Calculated properties

GGA-PBEsol predicts that a 2D slab of tantalum diselenide has a WF of 4.71 eV.
GGA-PBE predicts that a 2D slab of MoReS2Se2 (+1% in-plane biaxial strain) (remark: doubtful) has a WF of 4.72 eV.
RPBE gives a 2D slab of Nb2S3Te (remark: doubtful) a WF of 5.20 eV.
GGA-PBEsol gives a 2D slab of vanadium diselenide (uniaxially strained by +1% along a shortest lattice vector, transverse dimensions unchanged) (remark: not the ground state) a WF of 5.05 eV.
GGA-PBE predicts that a 2D slab of LiSbSe2 (remark: doubtful) has a WF of 4.62 eV.
r²SCAN gives a 2D slab of molybdenum disulfide (at the lattice parameters of TaS2) a WF of 5.45 eV.
r²SCAN gives a 2D slab of VCrCl6 a WF of 6.25 eV.
r²SCAN predicts that a 2D slab of niobium disulfide has a WF of 6.22 eV.
GGA-PBE predicts that a 2D slab of tantalum dioxide has a WF of 7.10 eV.
GGA-PBE predicts that a 2D slab of cadmium oxide has a WF of 4.41 eV.
DFT-LDA gives a 2D slab of NbMoS4 (-1% in-plane biaxial strain) a WF of 6.20 eV.
PBE+SOC predicts that a 2D slab of TaMoS4 has a WF of 5.94 eV.
r²SCAN gives a 2D slab of zirconium ditelluride (uniaxial strain of +1% parallel to the shortest primitive vector) a WF of 4.93 eV.
HSE gives a 2D slab of CdSiS3 (remark: doubtful: this k-mesh is coarse for a metal) a WF of 4.83 eV.
r²SCAN+rVV10 predicts that a 2D slab of NbMoSe2Te2 (remark: doubtful) has a WF of 5.16 eV.
GGA-PBE predicts that a 2D slab of SbVS4 has a WF of 5.72 eV.
GGA-PBE predicts that a 2D slab of TaPtS3Se (+2% in-plane biaxial strain) has a WF of 4.90 eV.
DFT-LDA gives a 2D slab of Ga2Se2Te (at the lattice parameters of Sb2Se2Te) (remark: doubtful) a WF of 5.63 eV.
GGA-PBEsol gives a sheet of TiSSe a WF of 5.48 eV.
r²SCAN gives a sheet of NbMoSe4 a WF of 5.66 eV.
r²SCAN gives a 2D slab of niobium diselenide a WF of 5.69 eV.
DFT-LDA gives a sheet of Y2CNIBr (on the lattice of La2CNIBr) (remark: doubtful) a WF of 4.91 eV.
GGA-PBEsol gives a 2D slab of Cr3Se4 (uniaxial strain of +1% parallel to the shortest primitive vector) a WF of 5.14 eV.
GGA-PBE predicts that a 2D slab of tungsten ditelluride has a WF of 4.44 eV.